Computed values

With r2SCAN on HSE06 geometries, we obtain for Hg_Ga in wurtzite GaN (charge 0, spin 1/2, about Cs symmetry, nucleus: Ga with 4 N at 1.92 to 1.96 Å, 5.18 Å from the atom with the most spin, mean of 2 alike) (remark: the isotropic part lacks core polarization; in a test radical the isotropic part was over 25% off the all-electron value) a ⁶⁹Ga isotropic hyperfine coupling of -15.3 MHz and an axial hyperfine coupling constant b of ⁶⁹Ga (with A∥ = a + 2b) of 2.24 MHz.
Calculations on Tc on Ga's site in monoclinic Ga2O3 (charge +3, spin 1/2, on the Ga site with 4 O at a mean 1.84 Å, about Cs symmetry, nucleus: Ga with 6 O at 1.90 to 2.23 Å, 3.55 Å from the atom with the most spin, mean of 2 alike) with hybrid DFT (HSE06) (remark: the isotropic part lacks core polarization) yield a ⁶⁹Ga isotropic hyperfine coupling of 20.8 MHz and an axial hyperfine coupling constant b of ⁶⁹Ga (with A∥ = a + 2b) of 2.15 MHz.